DFT results

1. WO3 (P63/mcm), S substituting for O (next to 1 W), 1 in 18: DFT (r2SCAN) energy of substitution 3.24 eV
2. La2AsBi (R-3m), S substituting for Bi, 1 in 7: DFT (PBEsol) energy of substitution -2.29 eV
3. RuCuAl6 (P2/m), neutral Cu vacancy, 32-atom cell, from the pure elements: N12 E_f 0.82 eV
4. (11-20)-oriented Al2 Co1 Cu1 Ni1 surface (P3m1), 7.8 Å film: DFT-LDA calculated band gap 0.00 eV
5. Hf1 S1 Se3 Zr1, neutral zirconium vacancy defect in a sheet, 48-atom cell: hybrid DFT (HSE06) (remark: doubtful) ionization potential (IP) 6.40 eV
6. Co1 Pt1 Si1 (P4/nmm): DFT (PBEsol) electronic DOS in a window of about ±0.4 eV centered on the Fermi energy 0.860 states/eV per atom
7. Na2Mn3Cl8 (R-3m): hybrid DFT (HSE06) calculated widest band gap in the vicinity of the Fermi level 4.883 eV, calculated gap between the highest occupied and lowest unoccupied levels 4.883 eV, largest single-site spin moment (m_max) 4.581 Bohr magnetons
8. S1 Zn1 (P3m1), arsenic replacing zinc (site 1 of 8), 1 in 24: M06-SX calculated widest band gap in the vicinity of the Fermi level 1.398 eV, net magnetic moment of the simulation cell (spin only) 1 Bohr magnetons, largest single-site spin moment (m_max) 0.337 Bohr magnetons; vs measured: undoped S1 Zn1 (β, zincblende, F-43m): band gap 3.84 eV
9. (010)-oriented Al3 As1 Ga2 Sb4 surface (Cm), 6.4 Å film: DFT (r2SCAN) electron affinity χ 4.76 eV
10. Co2 P2 Y1 (P-3m1), bismuth replacing phosphorus, 1 in 12: HISS electronic DOS in a window of about ±0.4 eV centered on the Fermi energy 0.377 states/eV per atom
11. (010)-oriented Ir1 Ti1 surface (Cmcm), 8.2 Å film: DFT (r2SCAN) (remark: doubtful: the cells may differ in a second way, such as a distortion that only some of them made, so their differences needn't come from the stated change) surface energy 2.51 J/m2
12. WMo2VTe8 (Pmm2), Cl substituting for Te (site 3 of 4), 1 in 16: PBEsol+DMFT maximum dynamically screened moment of a d shell in the paramagnetic state 0.572 Bohr magnetons, maximum instantaneous local moment of a d shell 2.053 Bohr magnetons
13. Ag1 In4 (I4/m): DFT (r2SCAN) E_form 0.04 eV per atom
14. CaCrMnP2 (I-4m2), Na substituting for Ca, 1 in 5: MS-B86bl (remark: doubtful: it includes the strain energy of another functional's geometry) energy of substitution 1.52 eV
15. (110)-oriented Nb1 Re1 S2 Te2 surface (Imm2), 10.2 Å film: DFT (r2SCAN) electron work function 4.74 eV
16. IrRh2Pt (P4/mmm): DFT (PBEsol) softest optical mode frequency at q = 0 (negative if unstable) 93.81 cm⁻¹
17. Au1 Na2 Sb1 (Cmcm): hybrid DFT (HSE06) calculated widest band gap in the vicinity of the Fermi level 0.659 eV, calculated gap between the highest occupied and lowest unoccupied levels 0.659 eV
18. C2 Mo1 Si1 (R3m): PET-MAD-S 1.6 (machine-learned potential) E_form 0.20 eV per atom
19. Cu8 Sb1, thin (110)-oriented layer, about 11 Å thick: LDA (VWN) electronic DOS in a window of about ±0.2 eV centered on the Fermi energy 0.309 states/eV per atom
20. Rb2Cd2SSe2 (C2/m), (110) surface, 12.2 Å film: AM05 electron affinity χ 1.94 eV
21. Cu2 Li1 S3 Se1 Ta1 (Cm): SevenNet-0 (machine-learned potential) cell volume per atom 24.0 A^3/atom
22. ordered Cd0.25Zn0.75Te (Pmm2), neutral tellurium vacancy defect (next to 2 Cd and 2 Zn), 32-atom cell, from the pure elements: hybrid DFT (HSE06) (remark: doubtful: it includes the strain energy of another functional's geometry) E_f 2.56 eV
23. (110)-oriented Bi1 Cl1 O2 Pb1 surface (Cmcm), 15.3 Å film: DFT-LDA surface energy 0.59 J/m2
24. GaAl3N2As2 (Pm), Sn substituting for Al (site 1 of 3), 1 in 12: DFT (r2SCAN) unit-cell edge length a 5.759 angstrom, b 3.639 angstrom, cell length c 6.200 angstrom, mean distance between the dopant and its 2 nearest neighbours 2.374 angstrom, ΔV_atom/V_atom 2.798 %